Calculated properties

1. LaCl3(10-10), ligand transfer Cl* + Zn(C2H5)2 → C2H5* + ZnCl(C2H5), which hands C2H5 to a top La atom (originally bonded to 8 Cl), 1.96 nm² cell: ωB97M-V//r2SCAN+rVV10 (remark: not checked against measurements) pre-reaction adsorption energy, negative for a bound state -0.98 eV, ΔE (separated reactants → separated products) 1.02 eV, final-state energy before desorption, relative to the separated reactants -0.02 eV, product desorption energy 1.04 eV
2. elementary step Al(CH₃)₃F* + * → Al(CH₃)₂F* + CH₃* on Mo(321): harmonic transition-state theory on RPBE//rev-vdW-DF2 log10 of the backward rate constant in site⁻¹ s⁻¹ at 300 °C and unit coverages 1.9
3. bilayer of a-Al₂O₃ on top of a-InGaZnO₄, O vacancy (charge 0; 3.9 Å into the amorphous InGaZnO4 from the interface; nearest its centre are Ga at 1.4 Å, Zn at 1.8 Å and Ga at 2.1 Å) in a stack: PBEsol on HSE06 geometries (remark: atoms' shifts narrowly missed their lab check; one small model of the interface; includes a wider rearrangement of the stack) initial-state Ga 2p XPS shift produced by the defect at a single atomic site 2.7 Å from its center -0.09 eV, initial-state O 1s XPS shift produced by the defect at a single atomic site 2.8 Å from its center -0.08 eV, change in O 1s binding energy on introducing the defect (initial-state model, single-atom value, 3rd highest among 3 kinds of site 2.9 Å from the defect centre) -0.41 eV, initial-state O 1s BE shift due to the defect for the atom with the 2nd highest of 3 distinct values 2.9 Å from its center -0.15 eV, initial-state contribution to the defect-induced O 1s binding-energy shift ΔE_B of an individual atom 2.9 Å from the defect center (algebraically largest of 3 distinct shifts at that distance) -0.09 eV, initial-state O 1s XPS shift produced by the defect at a single atomic site 3.0 Å from its center -0.14 eV
4. a single Ru adatom at a B step (with a triangular microfacet) of Au(111): transition-state theory on RPBE with r2SCAN+rVV10's prefactor (remark: the same calculation in r2SCAN+rVV10 missed its lab check on barriers; a lower site may have been missed; the adatom is metastable, as it's lower once it enters or rearranges the surface) rate constant k(25 °C) per path for hops along the step's lower edge 7200 s⁻¹, rate constant k(100 °C) per path for hops along the step's lower edge 380000 s⁻¹, rate constant k(250 °C) per path for hops along the step's lower edge 3.5e+07 s⁻¹, rate constant k(400 °C) per path for hops along the step's lower edge 4.3e+08 s⁻¹
5. zircon-type hafnium(IV) silicate, P–B defect pair (P_Si–B_Si), charge -1, spin 1/2, about C1 symmetry, nucleus: O with 1 P at 1.60 Å and 2 Hf at 2.21 to 2.28 Å, 1.6 Å from the atom with the most spin: PBEsol on HSE06 geometries (remark: this charge is never the stable one) ¹⁷O hyperfine coupling (A_xx + A_yy + A_zz)/3 -16.4 MHz, A_dip(¹⁷O) (A∥ = A_iso + 2A_dip) -3.82 MHz, ¹⁷O quadrupolar coupling constant C_Q -5.32 MHz, net unpaired spin inside the atomic Voronoi polyhedron 0.025 electrons
6. the reaction Si2H6* + Cl* → SiH3SiH2* + HCl* on Si-terminated IrSi(011) (axes b < a < c) precovered with 8.9 Cl per nm², 1.57 nm² cell: rev-vdW-DF2 r(Si···H) of the scissile bond in the transition structure 1.79 Å, length of the forming H-Cl bond in the transition state 1.60 Å, imaginary frequency of the transition state (magnitude, rigid slab) 648 cm^-1, total net Bader charge of the adsorbed species in the TS geometry 0.02 e, ZPE difference between transition state and initial state -0.10 eV
7. amorphous GeO2, one Ar atom, at one cell's bottleneck, in a ring of 7 Ge and 7 O atoms, centred 2.11 Å from the nearest atom of the undisturbed glass, closest contact Ar to O 2.73 Å: rev-vdW-DF2 on r2SCAN+rVV10 geometries (remark: not checked against measurements; a learned potential made the glass) overall permeation barrier along the optimal minimum-energy path (MEP) through the glass, referenced to the isolated gas species 0.83 eV, diffusion barrier (highest point on the lowest-barrier path through the glass, relative to the lowest-energy site) 0.98 eV
8. mixed OH/H termination of Si₀.₅Ge₀.₅(100), with OH on the dimer Si and H on the dimer Ge, on alternate sides of the row, etch step (*GeH)(*Si)2Si(OH) + HBr(g) → (*GeH)(*Si)SiBr(OH) + *SiH (HBr breaking the Si-Si back bond), before the step the site Si has bonds of 1.66 (to O), 2.35 and 2.37 (to Si) and 2.47 Å (to Ge), 1.22 nm² slab cell: r2SCAN+rVV10 (remark: not checked against measurements; one random arrangement of the alloy) pre-reaction adsorption energy, negative for a bound state -0.45 eV, energy of reaction at the most stable site found, referenced to the separated reactants -0.70 eV
9. clean AlAs(110) surface, reaction Sb(CH3)3(g) → Sb(CH3)2* + CH3* (dissociative adsorption; Sb(CH3)2 goes to the As atom and CH3 to the Al atom) at two bonded surface atoms (bare Al and bare As), slab area 1.36 nm² per cell: transition-state theory on RPBE//r2SCAN+rVV10 (remark: r2SCAN+rVV10 missed its lab check on barriers; a higher saddle may lie on the way) lg(r/s⁻¹) per vacant site for reaction from the gas phase at 400 °C and 1 Torr -8.0, lg(r/s⁻¹) per vacant site for reaction from the gas phase at 550 °C and 1 Torr -6.3, lg(r/s⁻¹) per vacant site for reaction from the gas phase at 700 °C and 1 Torr -5.1, log10(k/s⁻¹) from the adsorbed state at 400 °C 2.2, log10(k/s⁻¹) from the adsorbed state at 550 °C 4.2, log10(k/s⁻¹) from the adsorbed state at 700 °C 5.6
10. gas-phase abstraction by NH₂ from Rh(EtCp)(CO)2 giving Rh(cyclo[C(CH₂CH₂)CHCHCHCH])(CO)₂ and NH₃: PW6B95-D3(BJ)//ωB97X-D3(BJ) (remark: the same calculation in ωB97M-V missed its lab check on activation energies) enthalpy barrier at 298 K with respect to the free reactants on the doublet potential energy surface 21.6 kJ mol⁻¹
11. amorphous In-Ga-Zn oxide (In:Ga:Zn = 3:2:1), Ga atom (bonded to 5 O at 1.84 to 2.19 Å), defect-free, quenched sample 6: LAK on r2SCAN geometries (remark: such values missed their lab check; a learned potential made the glass) gallium-71 quadrupolar coupling C_Q -24.3 MHz
12. second intermediate (Int2) in aqueous OH⁻ cleavage of the Si-Si bond in the SiH(SiH₃)₂-SiH₃ silicon cluster model, 6 further explicit waters, etchant at 1 mol/L, associative path; at this point: with the bond broken and a new group on the center: ωB97M-V/SMD//B3LYP-D4 IAO-derived charge of the silicon center 0.66 e, leaving Si atom charge (IAO) -0.20 e, Si-O WBO (newly formed bond) 0.74
13. F + RhH(CO)₄ → HF + Rh(CO)₄ (abstraction, gas phase): PW6B95-D3(BJ)//ωB97X-D3(BJ) (remark: the same calculation in ωB97M-V missed its lab check on activation energies) enthalpy barrier at 298 K with respect to the free reactants on the doublet potential energy surface -118.7 kJ mol⁻¹
14. amorphous phase of CaMgSi₂O₆, reaction Si-O + HF → Si-F + H-O of one molecule with one Si-O bond, one 1.6 Å Si–O bond chosen for a low transition state, attacked Si bonded to 4 O, leaving O bonded to 1 Si and 2 Ca at 94° and 134° to the bond, in the product: r2SCAN+rVV10 (remark: a learned potential made the glass; other bonds change too; the attacked bond doesn't fully break) Si(attacked)–O(leaving) distance 1.70 Å, distance of the molecule's fluorine atom from the attacked silicon atom 1.84 Å, internuclear distance r from the transferred H to the F of the attacking molecule 2.07 Å, O(leaving)–H(transferred) distance 1.02 Å
15. underdense amorphous InGaZnO₄ of density 4.75 g/cm³, O atom (neighbours Ga at 1.87 Å (which has 4 O), In at 2.11 Å (4 O), In at 2.12 Å (5 O); 3.29 Å from the defect) at an O vacancy (charge 0; the missing O was bonded to 3 In and 1 Ga; nearest metals In at 1.6 Å, In at 2.2 Å, In at 2.5 Å, Ga at 2.6 Å and Zn at 3.4 Å), broadened by 1 eV, energy scale aligned to the experimental peak of ZnO: r2SCAN with a full core hole (remark: not checked against measurements; a learned potential made the glass) oxygen K-edge photoabsorption cross section at peak 1 of 3 1.02 Mb, O K-edge XAS peak cross-section (peak 2 of 3) 0.54 Mb, O K-edge absorption cross section at the 3rd of 3 peaks 0.56 Mb
16. zinc monoxide, Mo-for-Zn substitution, net spin moment: 1 μB for charge +3, 2 μB for charge +2: HSE06 (remark: such values missed their lab check) Franck–Condon energy E_FC in final charge state +3, from the ground-state geometry of initial charge state +2 0.99 eV, HR factor, q = +3, starting at the q = +2 geometry 28, energy of the effective phonon mode at charge +3, 1D configuration coordinate for the +3/+2 transition 32 meV, Franck–Condon energy E_FC in final charge state +2, from the ground-state geometry of initial charge state +3 1.06 eV, HR factor, q = +2, starting at the q = +3 geometry 29, energy of the effective phonon mode at charge +2, 1D configuration coordinate for the +3/+2 transition 32 meV
17. ordered Hf₀.₅Zr₀.₅O₂ in Pc, N–F defect pair (N_O–F_O), polar orthorhombic phase, Hf and Zr in alternate (001) planes, charge -1, spin 1/2, on the O site with 1 Hf and 2 Zr at a mean 2.11 Å and the O site with 2 Hf and 2 Zr at a mean 2.19 Å, about C1 symmetry, nucleus: O with 2 Zr at 2.01 to 2.20 Å and 1 Hf at 2.08 Å, 2.2 Å from the atom with the most spin: r2SCAN on HSE06 geometries ¹⁷O quadrupolar coupling constant C_Q 1.63 MHz, net unpaired spin inside the atomic Voronoi polyhedron 0.053 electrons
18. clean rhodium (111) surface, ordered monolayer of the alcohol C12H26O (R-OH → RO* + ½ H2, R = dodecyl), grafting density 4.02 molecules/nm², 1 per simulation cell: optB88-vdW on rev-vdW-DF2 geometries (remark: not checked against measurements) energy of reaction per attached molecule starting from the unfunctionalised substrate and the gas (negative if downhill) -1.73 eV
19. reaction Ti(N(CH3)2)3(Cp)* → Ti(N(CH3)2)3* + (Cp)* on Si-terminated C54-TiSi2(111) precovered with 4.4 I per nm², cell cross-section 1.82 nm^2: RPBE//rev-vdW-DF2 (remark: the layer rearranges into a higher form than its reference, and a lower one may exist; only an estimate, as no saddle converged; the reactant is unbound in this method, so this means little) E_a from the adsorbed reactant 2.83 eV
20. In-Ga-Zn oxide (amorphous, 2:1:2 metal atomic ratio), O atom (of a hydroxyl; neighbours Ga at 2.00 Å (which has 5 O), In at 2.13 Å (5 O), In at 2.47 Å (5 O); H at 1.000 Å; 1.0 Å from the defect) at interstitial H (charge +1; as a hydroxyl; nearest metals Zn at 2.5 Å, Ga at 2.5 Å, Zn at 2.5 Å, In at 2.7 Å and In at 2.7 Å), broadened by 1 eV, energy scale aligned to the experimental peak of ZnO: r2SCAN with half a core hole (remark: such values missed their lab check; a learned potential made the glass; includes a lasting rearrangement of the glass) rising-edge energy at 0.25 Mb in the O K-edge absorption spectrum 533.07 eV, center of gravity of the O K-edge absorption from 528 to 548 eV 540.42 eV, O K-edge XANES peak energy (peak 1 of 2) 537.3 eV, O K-edge XAS peak position (peak 2 of 2) 540.8 eV
21. single O adatom on the W(100) surface: transition-state theory on r2SCAN+rVV10 (remark: this method missed its lab check on barriers; the slab's magnetism may be an artefact) jump rate per path in the next-easiest direction after the easiest at 25 °C 2.3 s⁻¹, jump rate per path in the next-easiest direction after the easiest at 100 °C 850 s⁻¹, jump rate per path in the next-easiest direction after the easiest at 250 °C 730000 s⁻¹, jump rate per path in the next-easiest direction after the easiest at 400 °C 3e+07 s⁻¹
22. BN in F-43m, C on N's site next to S on N's site, charge +1, spin 1/2, about Cs symmetry, nucleus: B with 4 N at 1.56 to 1.58 Å, 3.97 Å from the atom with the most spin: HSE06 (remark: in a test radical the isotropic part was over 25% off the all-electron value) smallest-magnitude principal value of the ¹¹B hyperfine tensor 1.11 MHz, intermediate-magnitude principal value of A(¹¹B) 1.28 MHz, largest-magnitude principal value of the ¹¹B hyperfine tensor 7.46 MHz, part of the ¹¹B hyperfine constant a_iso due to core-electron spin polarization -1.65 MHz
23. bare Al(111), band of the Mo-C stretch of C bonded to Mo and O (one mode per cell) at the reacting site after the step Mo(CO)6 → Mo(CO)5* + CO*, 1.1 nm² cell: rev-vdW-DF2 (remark: not checked against measurements; the product may have lower forms) IR band intensity per simulation cell (electric field along the surface normal) 0.8 km/mol
24. aqueous [Te(PO₄)(OH)₅]²⁻ ion, octahedral, singlet, ligand bound by 1 phosphoryl O; ligand, in any protonation state: phosphate: ωB97M-V/SMD//B3LYP-D4 with 12 explicit outer waters total intrinsic atomic orbital (IAO) charge on the outer waters -0.46 e